gallium mononitride, Ti at an interstitial site, total spin moment of 1 μB in the +3 charge state and 2 μB in the +2 charge state
functional: hybrid DFT (HSE06)
remark: such values missed their lab check
E_rel (q = +3, from the q = +2 geometry): 0.79 eV
E_rel (q = +2, from the q = +3 geometry): 1.06 eV

diamond cubic Si (Fd-3m), interstitial Mn, net spin 4 μB at charge +1 and 3 μB at charge 0
functional: HISS
remark: such values missed their lab check
E_rel (q = +1, from the q = 0 geometry): 0.07 eV
Huang–Rhys S of the final charge state +1 after a vertical transition at the geometry of charge state 0: 2.9
effective phonon energy ħΩ in charge state +1, along the +1/0 configuration coordinate: 25 meV
effective phonon energy ħΩ in charge state 0, along the +1/0 configuration coordinate: 24 meV
spectral width of the emission at T = 0 K (h⁺ capture, initial q = 0): 0.09 eV

beta-Si3N4 (P63/m), S on N's site, on the N site with 3 Si neighbours at a mean 1.74 Å, net spin 1 μB at charge -2 and 0 μB at charge -3, in a metastable form at charge -2
functional: hybrid DFT (HSE06)
remark: it has rearranged away from the named sites; one charge is never the lowest (negative U); such values missed their lab check
E_rel (q = -2, from the q = -3 geometry): 1.15 eV
Huang–Rhys S of the final charge state -2 after a vertical transition at the geometry of charge state -3: 34
effective phonon energy ħΩ in charge state -2, along the -2/-3 configuration coordinate: 29 meV
E_rel (q = -3, from the q = -2 geometry): 1.37 eV
Huang–Rhys S of the final charge state -3 after a vertical transition at the geometry of charge state -2: 43
effective phonon energy ħΩ in charge state -3, along the -2/-3 configuration coordinate: 28 meV

monoclinic HfO2 (P21/c), interstitial Li, net spin 1 μB at charge 0 and 0 μB at charge -1
functional: hybrid DFT (HSE06)
remark: one charge is never the lowest (negative U); such values missed their lab check
E_rel (q = 0, from the q = -1 geometry): 0.87 eV
Huang–Rhys S of the final charge state 0 after a vertical transition at the geometry of charge state -1: 26
effective phonon energy ħΩ in charge state 0, along the 0/-1 configuration coordinate: 26 meV
E_rel (q = -1, from the q = 0 geometry): 0.70 eV
Huang–Rhys S of the final charge state -1 after a vertical transition at the geometry of charge state 0: 19
effective phonon energy ħΩ in charge state -1, along the 0/-1 configuration coordinate: 27 meV

alpha-quartz silicon(IV) oxide (P3_221, trigonal), Cd atom occupying a Si lattice site, total spin moment of 1 μB in the +1 charge state and 0 μB in the 0 charge state
functional: hybrid DFT (HSE06)
remark: it has rearranged away from the named sites; the same atoms are lower as another defect; such values missed their lab check
E_rel (q = +1, from the q = 0 geometry): 1.14 eV
Huang–Rhys S of the final charge state +1 after a vertical transition at the geometry of charge state 0: 44
effective phonon energy ħΩ in charge state +1, along the +1/0 configuration coordinate: 19 meV
E_rel (q = 0, from the q = +1 geometry): 1.59 eV
Huang–Rhys S of the final charge state 0 after a vertical transition at the geometry of charge state +1: 55
effective phonon energy ħΩ in charge state 0, along the +1/0 configuration coordinate: 24 meV

4H-carborundum (P6_3mc, hexagonal), Fe at an interstitial site, M_tot = 0 μ_B at q = +2, M_tot = 1 μ_B at q = +1, metastable state at q = +1
functional: DD-r²SCAN
remark: a lower electronic state was found; such values missed their lab check
E_rel (q = +2, from the q = +1 geometry): 0.44 eV
Huang–Rhys S of the final charge state +2 after a vertical transition at the geometry of charge state +1: 6.2
effective phonon energy ħΩ in charge state +2, along the +2/+1 configuration coordinate: 64 meV
E_rel (q = +1, from the q = +2 geometry): 0.41 eV
Huang–Rhys S of the final charge state +1 after a vertical transition at the geometry of charge state +2: 6.0
effective phonon energy ħΩ in charge state +1, along the +2/+1 configuration coordinate: 61 meV